Q: What does r²SCAN+rVV10 give for the reaction SiH2(NEt2)2 → SiH2(NEt2)* + NEt2* (dissociative adsorption) on (0001)-oriented SiO₂ in the α-quartz phase with an uncovered, siloxane-bridged surface (cell area 1.44 nm²) (remark: another bond may react more easily; may be largely strain)?
A: The Δμ⊥ of the cell (outward), products adsorbed relative to the surface before the step is 0.58 e Å.